Simulation summary

TaO2 (P21/c) | r2SCAN | energy relative to the rutile structure -44.31 meV/atom
cadmium bromide (CdBr2), two-dimensional crystal, lattice parameters set to CdCl2 values | LDA | ionization energy 7.2 eV
Ba2CaRuSe6 (I4/m) | HSE06 (remark: doubtful: it includes the strain energy of another functional's geometry) | formation energy -1.3 eV/atom
Zn3Pt5 (Cmmm), ε_[001] = -2%, uniaxial | TM | density of states within about 0.2 eV of the Fermi level 0.557 states/eV per atom